Computed values

| formula | space group | expt. | method | calculated band gap [eV] |
|---|---|---|---|---|
| BaAl2Sb2O7 | R32 | - | HSE06 hybrid DFT | 4.44 |
| La3Ag2Al7 | R-3m | - | r2SCAN meta-GGA | 0.00 |
| N₃Sc₂Ta | Pnma, orthorhombic | - | HSE06 hybrid DFT | 0.00 |
| BrCsI₂Mn | I4cm, tetragonal | - | r2SCAN+U+rVV10 | 2.92 |
| BCo₂NiSc | P4/mmm, tetragonal | - | r2SCAN meta-GGA | 0.00 |
| BaFeKO₃ | Cmce, orthorhombic | - | HSE06 hybrid DFT | 4.45 |
| MgV2O4 | P1 | - | r2SCAN+U | 0.97 |
| GeLa₂Ni₂Si | P4mm, tetragonal | - | r2SCAN meta-GGA | 0.00 |
| Al₆N₃₀O₂Si₁₈Y | P1, triclinic | - | HSE06 hybrid DFT | 1.10 |
| SiTe | Cmc2₁, orthorhombic | SiTe (amorphous): optical gap = 1.24 eV (mobility edge to mobility edge transition, pump-probe reflectivity) | r2SCAN+rVV10 | 0.66 |
| InSbTe₃ | P2₁/m, monoclinic | - | HSE06 hybrid DFT | 0.00 |
| Sr2Ga3Sn | Fmmm | - | r2SCAN meta-GGA | 0.00 |